First-principles data

Crystal	Space group	System	Functional	Remark	Result
Ca2Pd4Ga3Sn	P-4m2	neutral Sn-on-Pd antisite (site 2 of 3), 30-atom cell	r²SCAN	-	density of states within about 0.4 eV of the Fermi level 0.424 states/eV per atom
monoclinic Mo₂N₃	Cm, #8	Cᵢ× defect, 30-atom simulation cell	r²SCAN	-	largest shift of a host atom 0.596 Å
orthorhombic MgCd₃SeTe₃	Amm2, #38	Sb_{Se} defect, 1 out of 4	mBEEF	doubtful: it includes the strain energy of another functional's geometry	substitution energy 2.09 eV
cubic La₆In₂CN	Fm3̄m, #225	-	DFT-LDA	doubtful: it includes the strain energy of another functional's geometry	formation energy -0.65 eV per atom
hexagonal BaCaAs₂	P6̄m2, #187	(112̄0)-oriented surface, 9.5 Å slab	GGA-PBEsol	-	work function 2.64 eV
cubic Ti₂Os₃RuSi₂	Pn3̄m, #224	-	optB86b-vdW	-	theoretical band gap 0.00 eV
tetragonal TiMn₂Ga₅	I4/mmm, #139	(100)-oriented surface, 7.6 Å slab	HSE	-	net magnetic moment 0.97 μB per atom
PdGa4Al	I4/mcm	-	HSE12	doubtful	density of states within about 0.4 eV of the Fermi level 0.190 states/eV per atom
hexagonal Zr₁₀In₃Bi₃	P6̄2m, #189	Nᵢ× defect, vs. pure elements, 32 atoms/cell	r2SCAN+SOC	doubtful: it includes the strain energy of another functional's geometry	formation energy -3.93 eV
cubic CoPd₇	Fm3̄m, #225	V_{Pd}× defect (next to 12 Pd), 32-atom host supercell, Pd-rich regime	r²SCAN	doubtful	formation energy 1.64 eV
monoclinic In₂STe₂	Cm, #8	V_{In}× defect, 35-atom simulation cell	r²SCAN	-	net spin moment of the cell 1 μB; largest spin moment on one atom 0.275 μB
tetragonal FePdNi	I4mm, #107	-	EAM (force field)	-	bulk modulus 149 GPa
monoclinic Cd₃Sn₂PbAs₃Sb₃	Cm, #8	-	PET-OMat-S (machine-learned potential)	-	volume 33.3 Å³ per atom
Rb2TiCl4Br2	I4/mmm	(100) surface, 14.3 Å film	r2SCAN+D3(BJ)-ATM	-	electron affinity 4.93 eV
monoclinic AlNbO₄	P2/c, #13	V_{Al}× defect, vs. pure elements, 48 atoms/cell	DFT-LDA	doubtful: it includes the strain energy of another functional's geometry	formation energy 13.40 eV
monoclinic In₅N₂PAs₂	Cm, #8	Sn_{As} defect, 1 out of 6	PET-OMAD-S (machine-learned potential)	-	substitution energy 1.28 eV
Si2C	I41/amd	(110) surface, 6.9 Å film	HSE03	-	work function 5.09 eV
trigonal In₄Se₃S	P3m1, #156	V_{In}× defect (site 4 of 4), 32-atom simulation cell	HSEsol	doubtful	net spin moment of the cell 0.497 μB; largest spin moment on one atom 0.119 μB
tetragonal Au₂Cu₂SnSb	I4mm, #107	-	PET-MAD-S 1.6 (machine-learned potential)	-	volume 18.5 Å³ per atom
cubic ScCoCuIn	F4̄3m, #216	-	MACE-MPA-0 (machine-learned potential)	-	volume 15.7 Å³ per atom
δ-Pd2Al3	P-3m1	Nb substituting for Pd, 1 in 18	r²SCAN	-	density of states within about 0.4 eV of the Fermi level 0.306 states/eV per atom
monoclinic Sn₂Ge₃S₂Se₃	Cm, #8	Ge_{Se}× defect (site 3 of 3), vs. pure elements, 30 atoms/cell	DFT-LDA	doubtful: it includes the strain energy of another functional's geometry	formation energy 1.60 eV
tetragonal TaPt₂	I4/mmm, #139	(110)-oriented surface, 9.5 Å slab	r²SCAN	-	density of states within about 0.2 eV of the Fermi level 0.508 states/eV per atom
tetragonal SrHF	P4/nmm, #129	O_{F} defect, 1 out of 8	vdW-DF2	doubtful: the moment doesn't fit the electron count, so bands are partly filled on this k-mesh	theoretical widest gap near the Fermi level 3.063 eV; theoretical gap between filled and empty levels 0.000 eV